Simulation summary

compound & case & method & remark & result \\
\hline
one additional C atom incorporated in an amorphous Ir$_{45}$Ta$_{55}$ matrix & in a single cell, at the most stable site, nearest Ta atoms at 2.16, 2.17, 2.17, 2.18, 2.21, 2.22 Å, bare DFT energy without ZPE & PBEsol on rescaled r2SCAN geometries & not checked against measurements; a learned potential made the glass & ΔE$_{sol}$ per atom at the most stable site, referenced to diamond -1.82 eV \\
an extra Br atom in amorphous Ru50Ta50 & mean over cells, without zero-point energy & PBEsol on rescaled r2SCAN geometries & not checked against measurements; a site's energy may be too low, if the glass itself settled; a most stable site has a host atom moved to another place, and a lower one may have been missed; a learned potential made the glass & dissolution energy per atom from gaseous Br$_{2}$ at the most stable site 1.32 eV \\